{"compound": "hydroxylated wurtzite ZnO(0001), with 5.6 bridging OH per nm²", "system": "surface Zn atom (bonded to 4 O, and to I of the adsorbate; 1.1 Å below the adsorbate-free surface's top heavy atom) beside the adsorbed product of the step O-H* + SnI4 → O-SnI3* + HI, coverage 0.92 per nm²", "method": "r2SCAN on r2SCAN+rVV10 geometries", "remark": "the slab has an unscreened polarization field; the product may have lower forms", "ground-state Bader charge of Zn [e]": 1.26, "Bader charge of Zn with the core hole (hole charge included) [e]": 1.80}